Simulation summary

rhombohedral Nb₃WS₄Te₄ [R3m]
functional: r2SCAN+D3(BJ)-ATM
remark: doubtful: it includes the strain energy of another functional's geometry
alloy formation enthalpy from the R3m parent compounds WSTe and NbSTe: -2.870 meV per atom